Computed values

| Compound | Symmetry | Method | Result | measured |
|---|---|---|---|---|
| wurtzite GaN | P63mc | HSE06 | computed minimum vertical gap between the valence and conduction bands 3.16 eV; computed band-gap energy (incl. SOC) 3.16 eV | band gap 3.45 eV (wurtzite, 298 K), band gap 3.4 eV (2H) |
| AlSrGeH | P3m1 | HSE06 | computed minimum vertical gap between the valence and conduction bands 1.79 eV | - |